* bare Cu(111), reaction HfCl4 → HfCl3* + Cl* at a full inhibitor layer of butylphosphonic acid (bound by BuPO3H2 → PC4H10O3* + ½ H2; 5.4 per nm²), less one molecule per cell,, 1.48 nm² cell: rev-vdW-DF2//r²SCAN+rVV10 (remark: not checked against measurements; the inhibitors move aside, over an unknown barrier; the reference layer relaxed to a lower form) reaction energy from the separated reactants to the adsorbed products -1.30 eV
* pristine (100) surface of TiN, reaction [C5H4N]* + Mo(PhEt)2 → [C5H4N]Mo(PhEt)* + PhEt (Mo(PhEt)2 = bis(ethylbenzene)molybdenum) at a full inhibitor layer of pyridine (bound by pyridine → C5H4N* + ½ H2; 4.5 per nm²), less one molecule per cell,, 1.78 nm² of surface per supercell: rev-vdW-DF2//r²SCAN+rVV10 (remark: not checked against measurements; a spectator ligand has slipped on or left its metal; a structure isn't fully relaxed) reaction energy from the separated reactants to the adsorbed products 0.95 eV, E(separated products) − E(separated reactants) 1.53 eV
* H2* + F* → HF* + H* step on the Si-terminated (110) facet of Mo3Si: optB88-vdW//rev-vdW-DF2 (remark: not checked against measurements) reaction energy for separately adsorbed reactants and products 1.33 eV
* W(110) (clean surface), reaction CoCp2 → C10H9Co* + H* (by C-H scission; CoCp2 = bis(cyclopentadienyl)cobalt), 1.13 nm² of surface per supercell: rev-vdW-DF2//r²SCAN+rVV10 (remark: not checked against measurements) reaction energy from the separated reactants to the adsorbed products -2.54 eV
* dissociation of adsorbed Ta(CH3)Cl into Ta(CH3)* and Cl* on Si-terminated TaSi2(10-12): RPBE//rev-vdW-DF2 (remark: this method puts whole depositions too far uphill) reaction energy for separately adsorbed reactants and products 0.28 eV
* reaction Ti(CH3CH(CH3)O)(CH3C(CH3)O)* → Ti(CH3CH(CH3)O)* + CH3C(CH3)O* on Si-terminated C54-TiSi2(111): optB88-vdW//rev-vdW-DF2 (remark: this method puts whole depositions too far uphill) reaction energy for separately adsorbed reactants and products 0.14 eV
* reaction Ru(dmpd)2* → Ru(CH3C(CH)CHC(CH2)CH3)(dmpd)* + H* on Ru(0001), dmpd: 2,4-dimethylpentadienyl: r²SCAN+rVV10//rev-vdW-DF2 (remark: this method puts whole depositions too far uphill) reaction energy for separately adsorbed reactants and products -3.64 eV
* the reaction Ir(CH2CHCH2)* + H* → Ir* + CH3CHCH2* on Si-terminated IrSi(011) (axes b < a < c): r²SCAN+rVV10//rev-vdW-DF2 (remark: this method puts whole depositions too far uphill) reaction energy for separately adsorbed reactants and products 1.09 eV
* CCO* dissociation into CO* and C* on Mo(110): r²SCAN+rVV10//rev-vdW-DF2 (remark: not checked against measurements) reaction energy for separately adsorbed reactants and products -0.37 eV
* fragmentation of surface-bound Al(CH3CH(CH2)CH3)(Cp) into the adsorbates Al(Cp) and CH3CH(CH2)CH3 on Al3Sc(111) terminated by aluminum and scandium: optB88-vdW//rev-vdW-DF2 (remark: this method puts whole depositions too far uphill) reaction energy for separately adsorbed reactants and products 0.05 eV
* α-cristobalite SiO2(101) with 4.9 single silanols per nm², reaction O-Hf(NEt2)3* + H → O-Hf(NEt2)2(NEtCHMe)* + H2 (hydrogen abstraction by a radical; following O-H* + Hf(NEt2)4 → O-Hf(NEt2)3* + HNEt2; the grafted Hf is bonded to one O and one OH of the surface), 1.63 nm² cell: rev-vdW-DF2//r²SCAN+rVV10 (remark: not checked against measurements) E(separated products) − E(separated reactants) -0.89 eV, energy of the adsorbed products relative to the separated reactants, before desorption -0.94 eV, energy of desorption of the gaseous product 0.04 eV
* reaction Co(iPr-amd)2* + H* → Co(iPr-amd)* + HiPr-amd* on Co(0001), HiPr-amd: N,N'-diisopropylacetamidine, iPr-amd: N,N'-diisopropylacetamidinate: rev-vdW-DF2 (remark: this method puts whole depositions too far uphill) reaction energy for separately adsorbed reactants and products -0.19 eV
* amorphous Al2O3 with 7.2 OH per 100 Å² of surface, reaction O-H* + GaCl3 → O-GaCl2* + HCl at a full inhibitor layer of (dimethylamino)trimethylsilane (bound by SiMe3(NMe2) + H* → SiC3H9* + C2H7N; 2.7 per nm²), less one molecule per cell,, 1.11 nm² of surface per supercell: HSE06-D3(BJ)//r²SCAN+rVV10 (remark: not checked against measurements; one patch of a glass that a learned potential made; the slab has a lower form) E(separated products) − E(separated reactants) -1.30 eV
* reaction cyclo[CH(SiCl)CHCHCHCH]* → (Cp)* + SiCl* on Si-terminated ZrSi2(021) (axes c < a < b): rev-vdW-DF2 (remark: not checked against measurements) reaction energy for separately adsorbed reactants and products -0.58 eV
* a-Si3N4 slab terminated by NH2 (4.3 nm⁻²) and NH (4.3 nm⁻²), reaction N-H* + Mo(C6H6)2 → N-Mo(C6H6)(C6H6·H)*, 1.16 nm² of surface per supercell: HSE06-D3(BJ)//r²SCAN+rVV10 (remark: not checked against measurements; a structure isn't fully relaxed; its edge-sharing tetrahedra may be unusually reactive; one patch of a glass that a learned potential made; the slab has a lower form) reaction energy from the separated reactants to the adsorbed products 0.25 eV
* the reaction CH3CH2O* → CH3CHO* + H* on Ir(111): r²SCAN+rVV10//rev-vdW-DF2 (remark: not checked against measurements) reaction energy for separately adsorbed reactants and products -0.42 eV
* clean, unfunctionalized surface of amorphous HfO2, reaction aniline → NHPh* + H* (by N-H scission), 1.19 nm² of surface per supercell: r²SCAN+rVV10 (remark: not checked against measurements; one patch of a glass that a learned potential made) E(adsorbed products) − E(separated reactants), with the surface annealed -2.03 eV
* unrelaxed (coherent) Si0.5Ge0.5(001)-(2×1) layer with the in-plane lattice of Si, −2.0% strain, H-terminated surface, reaction H* + H* → H2(g) (recombinative desorption) at neighbouring atoms of two dimers in one row (Ge-H and Ge-H), slab model with a 2.36 nm² lateral cell: HSE06-D3(BJ)//r²SCAN+rVV10 (remark: not checked against measurements; one random arrangement of the alloy) E_rxn to fully separated products 1.81 eV, reaction energy, final state = products on the surface before desorption 1.74 eV, energy of desorption of the gaseous product 0.08 eV
* SiHCl2* → SiHCl* + Cl* on Rh(211): optB88-vdW//rev-vdW-DF2 (remark: not checked against measurements) reaction energy for separately adsorbed reactants and products -0.81 eV
* Si(100)-(2×1), with one F on each dimer atom, etch step (*Si)2(*SiF)GeF + F2(g) → (*Si)(*SiF)GeF2 + *SiF (F2 breaking the Ge-Si back bond; Ge in place of the reacting Si atom), 1.18 nm² cell: RPBE//r²SCAN+rVV10 (remark: not checked against measurements) ΔE from the separated reactants to the product -5.38 eV
* CHCCH(a) → CHCC(a) + H(a) on CoSi2(110)-Co/Si: r²SCAN+rVV10//rev-vdW-DF2 (remark: not checked against measurements) reaction energy for separately adsorbed reactants and products -0.10 eV
* Ge(001)-(2×1):H surface, apart from the reacting sites, reaction Si3H8(g) → Si2H5* + SiH3* (dissociative adsorption) at the two atoms of one dimer (bare Ge and bare Ge), slab model with a 2.56 nm² lateral cell: HSE06-D3(BJ)//r²SCAN+rVV10 with a ωB97M-V cluster correction (remark: not checked against measurements; one fragment hasn't reached its own site; other bonds change too) ΔE_rxn from the separated reactants to the product -0.69 eV
* elementary reaction *Al(Me-amd)(C2H5)2 → *Al(Me-amd)(C2H5) + *C2H5 on IrAl(110) (Al/Ir termination), Me-amd: N,N'-dimethylacetamidinate: r²SCAN+rVV10//rev-vdW-DF2 (remark: this method puts whole depositions too far uphill) reaction energy for separately adsorbed reactants and products -0.58 eV
* amorphous MoO3 with 4.1 OH per nm² (a model of molybdenum's native oxide), reaction O-H* + HfCl4 → O-HfCl3* + HCl at a full inhibitor layer of butanethiol (bound by BuSH + OH* → C4H9S* + H2O; 4.1 per nm²), less one molecule per cell,, 1.46 nm² cell: HSE06-D3(BJ)//r²SCAN+rVV10 (remark: not checked against measurements; one patch of a glass that a learned potential made; the separated products may be too high) E(separated products) − E(separated reactants) -0.17 eV
* the reaction SiBr2N(CH3)2* → SiBrN(CH3)2* + Br* on Si-terminated TiSi(210) (axes b < c < a): RPBE//rev-vdW-DF2 (remark: not checked against measurements) reaction energy for separately adsorbed reactants and products -0.12 eV
* decomposition of adsorbed SiH2OH to adsorbed SiHOH and adsorbed H on the silicon-terminated (10-11) face of hexagonal MoSi2: RPBE//rev-vdW-DF2 (remark: not checked against measurements; the surface itself rearranges) reaction energy for separately adsorbed reactants and products -0.46 eV
* organosilicate glass (SiCOH) with two methyl groups to three Si (modelled as Si27C18O45H54), reaction Si-CH3 + HF → Si-F + CH4 of one molecule with one Si-CH3 bond, lowest found in a search over such bonds: r²SCAN on r²SCAN+rVV10 geometries (remark: the same calculation in r2SCAN+rVV10 missed its lab check on reaction energies; the glass is a bond-switching model) reaction energy ΔE (from the isolated molecule and bare glass, byproduct released as gas, negative if favorable) -1.86 eV
* Cu2O(100) with bridging OH at an areal density of 5.6/nm², standing in for copper's native oxide, reaction C3H9OSi* + H2 → C3H10OSi + H* at a full inhibitor layer of (dimethylamino)trimethylsilane (bound by SiMe3(NMe2) + H* → SiC3H9* + C2H7N; 2.8 per nm²), 1.43 nm² of surface per supercell: rev-vdW-DF2//r²SCAN+rVV10 (remark: r2SCAN+rVV10 missed its lab check on layers' densities and losses; the gaseous product is hardly bound there) reaction energy from the separated reactants to the adsorbed products 0.62 eV
* CH3CCHC(CH2)O(a) → CH3CCHCCH2(a) + O(a) on NiSi(111)-Ni/Si: RPBE//rev-vdW-DF2 (remark: not checked against measurements) reaction energy for separately adsorbed reactants and products -1.36 eV
* decomposition of CHOH* to COH* and H* on the Sc/Si-terminated (010) surface of ScSi indexed with c < a < b: rev-vdW-DF2 (remark: not checked against measurements; the program warned about an electronic state) reaction energy for separately adsorbed reactants and products 0.10 eV
* the reaction SiFCH3* → CH3* + SiF* on Ni-terminated δ-Ni2Si(100) (axes b < a < c): r²SCAN+rVV10//rev-vdW-DF2 (remark: not checked against measurements) reaction energy for separately adsorbed reactants and products 0.45 eV
* H scission step AlH2(N(CH3)3)* → AlH(N(CH3)3)* + H* on the Al/Ni termination of NiAl(110): RPBE//rev-vdW-DF2 (remark: this method puts whole depositions too far uphill) reaction energy for separately adsorbed reactants and products -0.03 eV